[HSE] Cu2MgBaSi2 (P-3m1): density of states within about 0.2 eV of the Fermi level = 0.391 states/eV per atom
[GGA-PBEsol] Ga3NSb2 (I-4m2): density of states within about 0.2 eV of the Fermi level = 0.328 states/eV per atom
[LDA] ordered Si0.5Ge0.125Sn0.375 (Cm): density of states within about 0.2 eV of the Fermi level = 0.039 states/eV per atom
[mBEEF] Al3PtRu2 (Cmmm): density of states within about 0.2 eV of the Fermi level = 0.215 states/eV per atom
[HSE] Pd3Mg2Ca (P4/mmm) (remark: doubtful): density of states within about 0.2 eV of the Fermi level = 0.295 states/eV per atom
[r2SCAN+SOC] InAgSe2 (P3m1): density of states within about 0.2 eV of the Fermi level = 0.159 states/eV per atom
[HSE] Sc2Ru2Al (Immm): density of states within about 0.2 eV of the Fermi level = 0.439 states/eV per atom
[HSE] Pt3CoCa2 (R-3m) (remark: not the ground state): density of states within about 0.2 eV of the Fermi level = 0.373 states/eV per atom, spin polarisation near the Fermi level = 7.73 %, shear modulus (Hill average) = 53.71 GPa, Young's modulus (Hill average) = 140.1 GPa, elastic constant C11 = 207.4 GPa, elastic constant C12 = 91.23 GPa